DFT results

electron-impact cracking of WOBr3 gas to WBr3⁺ + O + 2e⁻ / B2GP-PLYP-D3(BJ)//ωB97X-D3(BJ) (remark: not checked against measurements; a ground state's spin is unsure) / thermochemical threshold at 0 K 15.17 eV
Si(111):H with one H per top Si, etch step F2(g) → F (on a further H) + F (on a further Si), with the surface's Si-H parted, which frees HF (the first reaction of F2 near the Si-Si back bond of (*Si)3SiF), periodic surface cell, 1.15 nm² in area / r2SCAN+rVV10 (remark: this method missed its lab check on barriers; another bond may react more easily; no saddle was found) / activation energy referenced to the starting configuration of the path 0.00 eV